First-principles data

Compound & System & Theory & Remark & Energy relative to the polar phase [meV per 5-atom cell] \\
\hline
Ga₂S₃ monolayer (α-In₂Se₃ prototype) & at -2% biaxial strain, in a form with sixfold metals and the middle anion centred (AbCaB), on the polar form's lattice & r2SCAN meta-GGA & not checked against measurements & 394.39 \\
Ga₂Se₃ monolayer (α-In₂Se₃ prototype) & at +2% biaxial strain, in a form that is polar, but stacked as AbBaC, on the polar form's lattice & DFT-LDA & not checked against measurements & 8.23 \\
In₂S₃ monolayer (α-In₂Se₃ prototype) & at +1% biaxial strain, in a form that is polar, but stacked as AbBaC, on the polar form's lattice & r2SCAN meta-GGA & not checked against measurements & 3.83 \\
monolayer In₂Se₃ with the α-In₂Se₃-type structure & at -1% biaxial strain, in a form that is polar, but stacked as AbBaC, on the polar form's lattice & DFT (PBEsol) & not checked against measurements & 10.93 \\